Calculated properties

Formula & Space group & System & Theory & Surface energy [J/m^2] \\
\hline
Hf2RuRh & P4/mmm & (110) surface, 4.5 Å film & MACE-MPA-0 (machine-learned potential) & 1.7 \\
DyPtGa (001) & Pnma & 3.8 Å thick & PET-OMat-S (machine-learned potential) & 1.1 \\
KAuO2 (100) & Cmcm & 8.7 Å thick & HSE06 hybrid DFT & 0.2 \\
CaNiAsN (100) & P4/nmm & 7.3 Å thick & MACE-MPA-0 (machine-learned potential) & 0.9 \\